{"formula": "tetragonal CsCdAs", "sg": "P4/nmm, No. 129", "xc": "HISS", "theoretical band gap [eV]": 1.1}
{"formula": "MoCoGa", "sg": "F-43m", "case": "(110) surface, 7.9 Å film", "xc": "r²SCAN", "theoretical band gap [eV]": 0.0}
{"formula": "trigonal ScAl2Si2", "sg": "P-3m1, No. 164", "case": "(11-20) surface plane, film thickness 10.3 Å", "xc": "GGA-PBEsol", "theoretical band gap [eV]": 0.0}
{"formula": "monoclinic BiSb2GaTe6", "sg": "Cm, No. 8", "case": "two-dimensional (2D) nanosheet, layer number N = 1", "xc": "HSE03", "theoretical band gap [eV]": 0.7}
{"formula": "MgAg2TeSe4", "sg": "Imma", "case": "(110) surface, 8.3 Å film", "xc": "v2-sregTM", "theoretical band gap [eV]": 0.0}
{"formula": "LaPtRhGe2", "case": "(100) slab, slab thickness of about 8 Å, surface indexed in the ordered cell", "xc": "N12", "theoretical band gap [eV]": 0.0}
{"formula": "orthorhombic MgSn2Sb2", "sg": "Cmc21, No. 36", "case": "(1 0 0) surface plane, film thickness 4.7 Å", "xc": "r²SCAN", "theoretical band gap [eV]": 0.6}
{"formula": "tetragonal Ir8Cu", "sg": "I4/mmm, No. 139", "case": "(1 0 0) surface plane, film thickness 12.1 Å", "xc": "HSE", "theoretical band gap [eV]": 0.0}
{"formula": "tetragonal CsCO", "sg": "I4/mmm, No. 139", "xc": "RS-DDH", "theoretical band gap [eV]": 4.7}
{"formula": "orthorhombic LuFeO3", "sg": "Pnma", "case": "(100) surface, 11.0 Å film", "xc": "r²SCAN", "theoretical band gap [eV]": 0.5, "measured": "bulk LuFeO3 (orthorhombic perovskite, Pnma): optical gap = 2.06 eV (powder, UV-visible absorbance)"}
{"formula": "hexagonal ZrPtGa", "sg": "P-62m, No. 189", "xc": "optB88-vdW", "theoretical band gap [eV]": 0.0}
{"formula": "TiZnBi", "case": "(001) film, about 14 Å thick ({001} on the underlying tetragonal axes), with Sb for the outermost Bi", "xc": "HSE03+SOC", "theoretical band gap [eV]": 0.0}
{"formula": "tetragonal Cs2PtHgBr6", "sg": "I4/mmm, No. 139", "case": "(1 0 0) surface plane, film thickness 7.8 Å", "xc": "HSE12", "theoretical band gap [eV]": 3.1}
{"formula": "CuAgN2C2O2", "sg": "P-1", "xc": "HSE06+D3(BJ)", "theoretical band gap [eV]": 3.1}
{"formula": "monoclinic Ba2GeO2S2", "sg": "P21/m, No. 11", "xc": "r²SCAN+D3(BJ)", "theoretical band gap [eV]": 3.2}
{"formula": "Sr5Ca2", "sg": "C2/m", "case": "(110) surface, 10.6 Å film", "xc": "HSE", "theoretical band gap [eV]": 0.0}
{"formula": "Cs2OsO2F4", "sg": "C2/m", "xc": "GGA-PBEsol", "theoretical band gap [eV]": 1.2}
{"formula": "orthorhombic TaPt2", "sg": "Cmcm, No. 63", "case": "(0 0 1) surface plane, film thickness 9.5 Å", "xc": "r²SCAN", "theoretical band gap [eV]": 0.0}
{"formula": "orthorhombic VCr3", "sg": "Cmcm, No. 63", "case": "(1 1 0) surface plane, film thickness 9.3 Å", "xc": "r²SCAN", "theoretical band gap [eV]": 0.0}
{"formula": "monoclinic ZrSn2SSe5", "sg": "Cm, No. 8", "case": "two-dimensional (2D) nanosheet, thickness of 2 layers", "xc": "rVV10", "theoretical band gap [eV]": 0.2}
{"formula": "monoclinic La2GeI2", "sg": "C2/m, No. 12", "xc": "HSE06+D3", "theoretical band gap [eV]": 0.7}
{"formula": "MgYAu4Zn2", "sg": "R-3m", "case": "(11-20) surface, 6.7 Å film", "xc": "HSE", "theoretical band gap [eV]": 0.0}
{"formula": "CuFeSb", "case": "(100) film, about 8 Å thick, with Au for the outermost Cu", "xc": "HSE", "theoretical band gap [eV]": 0.0}
{"formula": "geikielite (magnesium titanate)", "sg": "R-3, No. 148", "case": "(10-11) surface plane, film thickness 8.3 Å", "xc": "GGA-PBEsol", "theoretical band gap [eV]": 3.4, "measured": "bulk MgTiO3 (geikielite, R-3): band gap = 3.7 eV"}
{"formula": "trigonal RbCdSbBr6", "sg": "P312, No. 149", "xc": "rSCAN", "theoretical band gap [eV]": 3.3}
{"formula": "cadmium oxide", "case": "(10-10) slab, ~13 Å thick, outermost O replaced by Te", "xc": "HSE", "theoretical band gap [eV]": 0.0}
{"formula": "trigonal Cd2SnS2Se", "sg": "P3m1, No. 156", "case": "(11-20) surface plane, film thickness 4.0 Å", "xc": "HSE", "theoretical band gap [eV]": 2.9}
{"formula": "tetragonal ZrNiSi", "sg": "I4/mmm, No. 139", "case": "(0 0 1) surface plane, film thickness 12.9 Å", "xc": "PBEsol+DMFT", "theoretical band gap [eV]": 0.0}
{"formula": "monoclinic SnPt3S8", "sg": "P2/m, No. 10", "xc": "HSE12s", "theoretical band gap [eV]": 1.9}
{"formula": "monoclinic Cu2ZnSiS3Se", "sg": "Cm, No. 8", "case": "(0 1 0) surface plane, film thickness 3.7 Å", "xc": "HSE", "theoretical band gap [eV]": 3.2}
{"formula": "Sr2AuBi", "case": "(110) slab, ~8 Å thick, outermost Bi replaced by As", "xc": "optB88-vdW", "theoretical band gap [eV]": 0.2}
{"formula": "tetragonal Sc2ZrZn", "sg": "P4/mmm, No. 123", "case": "(1 1 0) surface plane, film thickness 4.5 Å", "xc": "HISS", "theoretical band gap [eV]": 0.0}